Computed values

* HfO2 in Pca21, N on O's site next to Sc on Hf's site, charge +1, spin 1/2, on the O site with 3 Hf at a mean 2.10 Å, about C1 symmetry, nucleus: Hf with 7 O at 2.09 to 2.29 Å, 3.08 Å from the atom with the most spin: HSE (remark: the electron may be partly the host's own; the isotropic part lacks core polarization) principal ¹⁷⁷Hf hyperfine value (smallest in size) 23.6 MHz, principal ¹⁷⁷Hf hyperfine value (middle in size) 23.7 MHz, principal ¹⁷⁷Hf hyperfine value (largest in size) 30.9 MHz
* ZrHfO4 in Pc, W_Hf-V_O, polar orthorhombic phase, Hf and Zr in alternate (001) planes, charge +3, spin 1/2, on the O site with 2 Hf and 2 Zr at a mean 2.19 Å, about C1 symmetry, nucleus: Hf with 7 O at 1.98 to 2.83 Å, 3.96 Å from the atom with the most spin: HSE (remark: hardly checked against measurements for such a metal; the isotropic part lacks core polarization) principal ¹⁷⁷Hf hyperfine value (smallest in size) 4.36 MHz, principal ¹⁷⁷Hf hyperfine value (middle in size) 4.48 MHz, principal ¹⁷⁷Hf hyperfine value (largest in size) 5.82 MHz
* alpha-quartz SiO2 in P3221, Hf on Si's site next to S on O's site, charge +1, spin 1/2, about C1 symmetry, nucleus: Hf with 5 O at 1.89 to 2.54 Å and 1 S at 2.74 Å, part of the defect, 2.74 Å from the atom with the most spin: HSE (remark: the isotropic part lacks core polarization) principal ¹⁷⁷Hf hyperfine value (smallest in size) -15.8 MHz, principal ¹⁷⁷Hf hyperfine value (middle in size) -15.8 MHz, principal ¹⁷⁷Hf hyperfine value (largest in size) -17.0 MHz
* theta-Al2O3, Hf_Al-Mg_Al, charge +1, spin 1/2, on the Al site with 6 O at a mean 1.93 Å and the Al site with 6 O at a mean 1.93 Å, about C1 symmetry, nucleus: Hf with 6 O at 1.96 to 2.16 Å, part of the defect, 4.69 Å from the atom with the most spin: HSE (remark: HSE06, which gave the structure, may spread the hole too far; the isotropic part lacks core polarization) principal ¹⁷⁷Hf hyperfine value (smallest in size) -0.08 MHz, principal ¹⁷⁷Hf hyperfine value (middle in size) -0.16 MHz, principal ¹⁷⁷Hf hyperfine value (largest in size) -0.18 MHz
* zircon-type HfSiO4, B_Si-Si_Hf, charge -2, spin 1/2, about Cs symmetry, nucleus: Hf with 8 O at 2.10 to 2.32 Å, 3.34 Å from the atom with the most spin, mean of 2 alike: HSE (remark: the isotropic part lacks core polarization) principal ¹⁷⁷Hf hyperfine value (smallest in size) -2.06 MHz, principal ¹⁷⁷Hf hyperfine value (middle in size) -2.11 MHz, principal ¹⁷⁷Hf hyperfine value (largest in size) -2.32 MHz
* monoclinic ZrO2 in P21/c, Hf on Zr's site next to N on O's site, charge 0, spin 1/2, on the O site with 3 Zr at a mean 2.09 Å, about C1 symmetry, nucleus: Hf with 6 O at 2.04 to 2.24 Å and 1 N at 2.11 Å, part of the defect, 2.11 Å from the atom with the most spin: HSE (remark: this charge is never the stable one; the isotropic part lacks core polarization) principal ¹⁷⁷Hf hyperfine value (smallest in size) -22.2 MHz, principal ¹⁷⁷Hf hyperfine value (middle in size) -23.7 MHz, principal ¹⁷⁷Hf hyperfine value (largest in size) -25.5 MHz